Simulation summary

Fe₇Mo (P6̄m2), at 4 GPa by LDA -> density of states within about 0.2 eV of the Fermi level 1.145 states/eV per atom
Ti₃HfCP₃ (R3m), -4.5% uniaxial strain along [0001] by r2SCAN -> density of states within about 0.2 eV of the Fermi level 0.501 states/eV per atom
VTaGe₂ (Pmm2) by PBE -> density of states within about 0.2 eV of the Fermi level 0.522 states/eV per atom, mean Fermi velocity 4.415 10⁵ m/s
A15 triniobium aluminide (Pm3̄n) by PBE -> density of states within about 0.2 eV of the Fermi level 1.478 states/eV per atom
PdPtSi₂ (P2₁/m) by LDA -> density of states within about 0.2 eV of the Fermi level 0.267 states/eV per atom
FeCr₂Se₄ (C2/m), +3% biaxial strain in the (010) plane by LDA -> density of states within about 0.2 eV of the Fermi level 0.981 states/eV per atom, energy relative to the unstrained cell 17.36 meV/atom, mean in-plane stress, positive in tension 5.493 GPa
WMoGe2Si2 (Cm), +1.2% biaxial strain in the (010) plane by optB88-vdW -> density of states within about 0.2 eV of the Fermi level 0.171 states/eV per atom
B₂NSb (P3̄m1) by LDA -> density of states within about 0.2 eV of the Fermi level 0.218 states/eV per atom